Simulation summary

formula & space group & functional & result \\
\hline
AgCuPuS₃ & P-1, no. 2 & r²SCAN & centroid of the occupied Pu 5f PDOS (EF = 0) -1.54 eV; sulfur 3p occupation number per atom 4.6; centroid of the occupied S 3p PDOS (EF = 0) -3.35 eV \\
CsAuCmTe₃ & Cmcm, no. 63 & r²SCAN+rVV10 & Cm 5f band centre vs. EF (occupied states) -2.98 eV; tellurium 5s occupation number per atom 1.8; centroid of the occupied Te 5s PDOS (EF = 0) -10.59 eV; tellurium 5p occupation number per atom 4.5; centroid of the occupied Te 5p PDOS (EF = 0) -1.88 eV \\
Sr2Sn2AsP & P4mm & r²SCAN+rVV10 & centroid of the occupied As 4p PDOS (EF = 0) -1.98 eV; phosphorus 3p occupation number per atom 4.5; centroid of the occupied P 3p PDOS (EF = 0) -2.02 eV \\
La₈AsP₃S₄ & R-3m, no. 166 & r²SCAN+rVV10 & centroid of the occupied As 4p PDOS (EF = 0) -2.50 eV; phosphorus 3p occupation number per atom 3.8; centroid of the occupied P 3p PDOS (EF = 0) -2.57 eV; sulfur 3p occupation number per atom 4.6; centroid of the occupied S 3p PDOS (EF = 0) -4.41 eV \\